Crystal, Case, Functional, Remark, Result
"aminated monoclinic HfO2(001), with 3.8 bridging NH2 and 3.8 bridging OH per nm²", "reaction NH2* + BuSH → SBu* + NH3 (BuSH = butanethiol), 1.06 nm² cell", r2SCAN+rVV10, the slab has a lower form, "Bader atomic charge of the N atom taking part in the reaction, at the transition state -1.28 e; Bader atomic charge of the S atom taking part in the reaction, at the transition state -0.46 e; Bader atomic charge of the H atom taking part in the reaction, at the transition state 0.32 e"
amorphous Si3N4 with 4.3 NH2 and 4.3 NH per nm², "reaction N-H* + MoCl5 → N-MoCl4* + HCl at a full inhibitor layer of benzoic acid (bound by PhCOOH + NH2* → C7H5O2* + NH3; 4.3 per nm²), less one molecule per cell,, 1.16 nm² cell", r2SCAN+rVV10, one patch of a glass that a learned potential made; the slab has a lower form, "Bader atomic charge of the N atom taking part in the reaction, at the transition state -1.87 e; Bader atomic charge of the H atom taking part in the reaction, at the transition state 0.41 e; Bader atomic charge of the Mo atom taking part in the reaction, at the transition state 2.10 e; Bader atomic charge of the Cl atom taking part in the reaction, at the transition state -0.45 e"
amorphous Al2O3 with 7.2×10¹⁴ OH/cm², "reaction [C6H5N]H* + HfCl4 → [C6H5N]HfCl3* + HCl at a full inhibitor layer of aniline (bound by aniline + OH* → C6H6N* + H2O; 4.5 per nm²), less one molecule per cell,, slab cell with a surface area of 1.11 nm²", r2SCAN+rVV10, one patch of a glass that a learned potential made; the slab has a lower form, "Bader atomic charge of the N atom taking part in the reaction, at the transition state -1.64 e; Bader atomic charge of the H atom taking part in the reaction, at the transition state 0.38 e; Bader atomic charge of the Hf atom taking part in the reaction, at the transition state 2.52 e; Bader atomic charge of the Cl atom taking part in the reaction, at the transition state -0.39 e"
bare Mo(110), "reaction [C4H4N]* + Mo(CO)6 → [C4H4N]Mo(CO)5* + CO at a full inhibitor layer of pyrrole (bound by pyrrole → C4H4N* + ½ H2; 4.6 per nm²), 1.54 nm² cell", r2SCAN+rVV10, -, "Bader atomic charge of the N atom taking part in the reaction, at the transition state -1.14 e; Bader atomic charge of the Mo atom taking part in the reaction, at the transition state 1.41 e; Bader atomic charge of the C atom taking part in the reaction, at the transition state 1.14 e"
GaN(000-1):H, "reaction In(CH3)3(g) + H* → In(CH3)2* + CH4(g) (exchange with a surface group; the molecule's C atom bonds to the surface group's H atom, and the rest of the molecule stays on the surface) at a surface N atom, θ_H = 0.75 ML, cell area 1.05 nm²", r2SCAN+rVV10, -, Bader atomic charge Q(N) of the reacting atom in the transition-state structure -1.60 e; Bader atomic charge Q(H) of the reacting atom in the transition-state structure 0.35 e; Bader atomic charge Q(In) of the reacting atom in the transition-state structure 1.36 e; Bader atomic charge Q(C) of the reacting atom in the transition-state structure -0.37 e
clean W(110), "reaction [C5H4N]* + Mo(CO)6 → [C5H4N]Mo(CO)5* + CO at a full inhibitor layer of pyridine (bound by pyridine → C5H4N* + ½ H2; 4.7 per nm²), slab cell with a surface area of 1.48 nm²", r2SCAN+rVV10, -, "Bader atomic charge of the N atom taking part in the reaction, at the transition state -1.27 e; Bader atomic charge of the Mo atom taking part in the reaction, at the transition state 1.46 e; Bader atomic charge of the C atom taking part in the reaction, at the transition state 1.11 e"
bare Cu(111), "reaction C4H4N* + H2 → pyrrole + H* at a full inhibitor layer of pyrrole (bound by pyrrole → C4H4N* + ½ H2; 4.0 per nm²), 1.48 nm² cell", r2SCAN+rVV10, -, "Bader atomic charge of the N atom taking part in the reaction, at the transition state -1.23 e"
H-covered InN(0001)-(2×2) surface with N adatoms, "reaction In(CH3)3(g) + H* → In(CH3)2* + CH4(g) (exchange with a surface group; the molecule's C atom bonds to the surface group's H atom, and the rest of the molecule stays on the surface) at a surface N adatom, lateral cell area of 1.30 nm²", r2SCAN+rVV10, -, Bader atomic charge Q(N) of the reacting atom in the transition-state structure -1.48 e; Bader atomic charge Q(H) of the reacting atom in the transition-state structure 0.35 e; Bader atomic charge Q(In) of the reacting atom in the transition-state structure 1.34 e; Bader atomic charge Q(C) of the reacting atom in the transition-state structure -0.40 e